Simulation summary

GaBNP(112̄0) surface (space group #156), film 7.9 angstroms in thickness
functional: HSE06
electron affinity χ: 3.49 eV

Mg₂Zn₅S₆Se (space group #160), aluminum dopant on a zinc site (Al_Zn) (site 5 of 5), 1-in-15 replacement
functional: HSE06
calculated maximum gap around the Fermi energy: 2.538 eV
calculated highest occupied to lowest unoccupied eigenvalue gap: 0.000 eV

TiCoGa₂ (space group #63)
functional: MACE-MPA-0 (machine-learned potential)
min. optical phonon freq. at Γ (imag. as negative): 101.5 cm-1

ZrSSe (space group #31), isolated sheet, 1 ML
functional: rVV10
conduction-band effective mass: 0.71 m_0

Ni₄ZnO₅, (001) surface slab, ~7 Å thick ({110} of the parent cubic lattice), outermost Ni replaced by Co
functional: HSE06
remark: doubtful
electron affinity χ: 3.27 eV

YGe₂ (space group #70)
functional: PBEsol
calculated electronic band gap: 0.00 eV
experimental value: YGe2 (Cc (tetragonal), I41/amd): band gap = 0 eV (a metal, no gap)

Sr₆Rh₂Ag(101̄1) surface (space group #162), film 9.5 angstroms in thickness
functional: PET-OMat-S (machine-learned potential)
specific surface energy: 0.35 J m⁻²

MnAsS₄ (space group #12), isolated sheet, 2-layer stack
functional: LDA
DOS near EF (about ±0.2 eV): 0.185 states/eV per atom
spin polarization near the Fermi level: -62.91 %
maximum site-projected spin moment: 2.224 Bohr magnetons

BaZn₃Ga (space group #107), neutral gallium vacancy defect (Vac_Ga), 25 atoms per supercell, pure elements as reference
functional: HSE06
remark: doubtful: it includes the strain energy of another functional's geometry
energy of formation: 1.09 eV

V₃Fe₂(110) surface (space group #123), film 6.1 angstroms in thickness
functional: PBEsol
magnetic moment per atom: 0.05 μB/atom

La₂PtNiZn₄ (space group #38)
functional: r2SCAN
DOS near EF (about ±0.4 eV): 0.438 states/eV per atom

In₃AlN₂P₂ (space group #38), neutral phosphorus vacancy defect (Vac_P), 32 atoms per supercell, pure elements as reference
functional: r2SCAN
energy of formation: 1.23 eV